r2SCAN+rVV10 with HSE06 band edges run on titanium carbide (100) on a lutetium pyrosilicate (110) substrate (remark: this method failed a lab check: a barrier's change between two metals on one substrate) finished: electron barrier = 3.04 eV, hole barrier = 3.68 eV
r2SCAN+rVV10 run on PbBi2Te4/BiClTe vdW heterojunction finished: binding energy = 12.38 meV/Å², spacing = 3.631 Å, interface dipole = 0.01 eV
DFT-r2SCAN run on RuTa on amorphous SiO2 (remark: a learned potential made the glass) finished: effective work function = 4.137 eV, work function of the parted electrode = 4.173 eV
r2SCAN+rVV10 run on film of BaB2Se6(001) on magnesium aluminate (110) finished: work of separation = 0.67 J/m², shortest distance across = 2.57 Å, interface dipole = 0.17 eV
r2SCAN with HSE06 band edges run on zinc selenide (001) covered by titanium monosilicide (remark: this method failed a lab check: a barrier's change between two contacts on one III–V crystal; this method failed a lab check: a barrier's change between two nitrides or other such compounds on Si or Ge) finished: electron barrier = 0.49 eV, hole barrier = 1.80 eV
r2SCAN+rVV10 run on film of zirconium(10-10) on ditantalum nitride (10-10) finished: work of separation = 4.72 J/m², shortest distance across = 2.14 Å, contact potential = -0.34 eV
r2SCAN+rVV10 with HSE06 band edges run on Pm-3m RbHgF3(110) on Pm-3m ScF3(110) finished: valence offset (film less substrate) = 3.01 eV, conduction offset (film less substrate) = -3.56 eV
DFT-HSE06 run on F (interstitial) at the boundary between the Si0.75Ge0.25 layer and the underlying Si(001), 1.69×10¹⁴ atoms/cm² (remark: the alloy is an ordered stand-in) finished: energy relative to the main interface site (as an interstitial, in the interior of Si) = 0.04 eV, energy relative to the main interface site (as an interstitial, in the interface) = 0.00 eV, energy relative to the main interface site (as an interstitial, in the interior of Si0.75Ge0.25) = 0.00 eV
r2SCAN+rVV10 run on film of Sr3P4(010) on lead sesquioxide (10-2) finished: work of separation = 1.75 J/m², shortest distance across = 1.57 Å, interface dipole = -1.77 eV
r2SCAN with HSE06 band edges run on indium arsenide (100) covered by HfIr3 (remark: this method failed its lab check) finished: electron barrier = -0.22 eV, hole barrier = 0.47 eV
DFT-r2SCAN run on In in place of Ge at the interface of GeO2 on Ge(001), 1.55×10¹⁴ per cm² (remark: a nearly equal site gives another shift; includes band bending; a lone dopant may differ; an idealized interface; this method failed its lab check) finished: potential step from the dopant (rise of GeO2's bands against Ge's) = 0.11 eV
DFT-r2SCAN run on Be on BP(110) finished: interface energy = 2.22 J/m²
DFT-r2SCAN run on Ba3W deposited on a-Al2O3 (remark: a learned potential made the glass) finished: work function of the parted electrode = 2.248 eV
r2SCAN+rVV10 run on zirconia(100) (polar orthorhombic hafnia structure) with a lead(111) overlayer (remark: this method failed a lab check: a work of adhesion's change between two substrates) finished: work of separation = 0.40 J/m², work of adhesion (at most twice the metal's surface energy) = 0.40 J/m², contact angle = 98 degrees
r2SCAN with HSE06 band edges run on crystalline TaTl on amorphous HfO2 with 2 O/nm² between them (remark: a learned potential made the glass; doubtful) finished: hole barrier = 3.979 eV
r2SCAN with hybrid band edges run on a-Sc0.8Ta0.2O1.7 on germanium (remark: a learned potential made the glass; this method failed its lab check) finished: electron barrier = 2.511 eV, hole barrier = 2.648 eV
r2SCAN+rVV10 run on film of Ir2Si(001) on silver gallium sulfide (110) finished: shortest distance across = 2.15 Å, interface dipole = 0.02 eV
r2SCAN with HSE06's opening run on amorphous SiO2/largely crystalline HfO2 with an oxide layer of 75% Yb and 25% Ti (remark: a learned potential made the glass; 4f levels left out) finished: computed slab gap = 4.384 eV
r2SCAN+rVV10 run on gallium phosphide (111)B/aluminum phosphide (111)A interface, fit 3 (remark: not checked against measurements) finished: valence offset (film less substrate) = 0.61 eV, conduction offset (film less substrate) = 0.51 eV [experiment: the interface of AlP with GaP (zincblende): valence band offset 0.55 eV (GaP's edge is the higher)]
r2SCAN+rVV10 run on niobium nitride (110) (rock salt type) with a nickel monoaluminide (110) overlayer finished: spacing = 1.90 Å
r2SCAN+rVV10 with HSE06 band edges run on lanthanum scandate (001)/zinc gallate (110) interface finished: valence offset (film less substrate) = 0.27 eV, conduction offset (film less substrate) = 1.69 eV
r2SCAN+rVV10 with HSE06 band edges run on copper diselenide (101) on a ruthenium diarsenide (101) substrate (remark: this method failed a lab check: a barrier's change between two metals on one substrate) finished: electron barrier = 0.58 eV, hole barrier = 0.42 eV
DFT-r2SCAN run on crystalline titanium nitride deposited on a-Al2O3, interfacial oxygen 2 nm⁻² (remark: a learned potential made the glass; this method failed its lab check) finished: effective work function = 4.698 eV
r2SCAN+rVV10 run on film of TlAgTe(001) on lanthanum borate (100) finished: work of separation = 0.60 J/m², shortest distance across = 2.36 Å, interface dipole = 0.59 eV
r2SCAN+rVV10 run on AgNH3Br bilayer (remark: this method failed a lab check: normal stiffness) finished: normal stiffness = 49.9 GPa/nm
r2SCAN with HSE06 band edges run on zinc oxide (10-10) covered by platinum digermanide (remark: this method failed its lab check) finished: electron barrier = 0.22 eV, hole barrier = 2.28 eV
r2SCAN with HSE06 band edges run on 3C-SiC(100) covered by tantalum (remark: this method failed its lab check) finished: electron barrier = 0.02 eV, hole barrier = 2.20 eV [experiment: Ta on SiC (4H): Schottky barrier for electrons 1.1 eV ((0001) face, I-V)]
r2SCAN+rVV10 with HSE06 band edges run on tin monoxide (001)/MgO2H2(0001) interface finished: valence offset (film less substrate) = 1.24 eV, conduction offset (film less substrate) = -5.07 eV
DFT-r2SCAN run on Sn in place of Si at the interface of Ti5Si3(10-11) on Si(001), 1.69×10¹⁴ per cm² (remark: another sort of site lies lower; the contact is strongly strained; an idealized interface; this method failed its lab check) finished: segregation energy (from the interior of Si) = -0.42 eV, segregation energy (from the interior of Ti5Si3) = -1.38 eV, partition energy (inside Ti5Si3 less inside Si) = 0.97 eV
DFT-r2SCAN run on gallium nitride (0001) covered by gadolinium hexaboride finished: interface energy = 1.43 J/m²
r2SCAN+rVV10 run on vanadium pentoxide (001) (shcherbinaite type) with a silver(111) overlayer finished: spacing = 1.75 Å
DFT-r2SCAN run on Ta5Si3 on Si(111), with segregated Se finished: interface energy = 1.28 J/m²